Calculations on a single Mo adatom at a close-packed step of Cu(100) with transition-state theory on PBEsol with r²SCAN+rVV10's prefactor (remark: the same calculation in r2SCAN+rVV10 missed its lab check on barriers; the adatom is metastable, as it's lower once it enters or rearranges the surface) yield a per-path rate constant for hopping along the foot of the step at 25 °C of 2e+06 s⁻¹, a per-path rate constant for hopping along the foot of the step at 100 °C of 3.3e+07 s⁻¹, a per-path rate constant for hopping along the foot of the step at 250 °C of 8.2e+08 s⁻¹ and a per-path rate constant for hopping along the foot of the step at 400 °C of 4.9e+09 s⁻¹.

Calculations on one adsorbed Ir atom at an A-type step (square microfacet) of Ir(111) with an alternating Ir–Mn step edge with transition-state theory on r²SCAN+rVV10 with PBEsol's prefactor (remark: this method missed its lab check on barriers; the adatom is metastable, as it's lower once it enters or rearranges the surface; the added element's arrangement is assumed) yield a per-path rate constant for hopping along the foot of the step at 25 °C of 9.5e-12 s⁻¹, a per-path rate constant for hopping along the foot of the step at 100 °C of 5.5e-07 s⁻¹, a per-path rate constant for hopping along the foot of the step at 250 °C of 0.15 s⁻¹ and a per-path rate constant for hopping along the foot of the step at 400 °C of 150 s⁻¹.

Calculations on a single Rh adatom at a B-type step on Rh(111) with Cu in every other edge site with transition-state theory on RPBE with PBEsol's prefactor (remark: the same calculation in r2SCAN+rVV10 missed its lab check on barriers; the adatom is metastable, as it's lower once it enters or rearranges the surface; the added element's arrangement is assumed) yield a per-path rate constant for hopping along the foot of the step at 25 °C of 650 s⁻¹, a per-path rate constant for hopping along the foot of the step at 100 °C of 51000 s⁻¹, a per-path rate constant for hopping along the foot of the step at 250 °C of 7.4e+06 s⁻¹ and a per-path rate constant for hopping along the foot of the step at 400 °C of 1.2e+08 s⁻¹.